First-principles data

Zr3Ti2Sn3 (space group P6_3/mcm); DFT-r2SCAN; reflectivity (450 nm) 47 %; reflectivity (550 nm) 54 %; reflectivity (633 nm) 56 %; reflectivity (650 nm) 56 %